ScZrTcRu (space group F-43m) by PBEsol -> compression modulus 173 GPa
Lu4AgHg3 (space group I4/mmm) by r²SCAN+rVV10 -> mean atomic volume 22.9 A^3/atom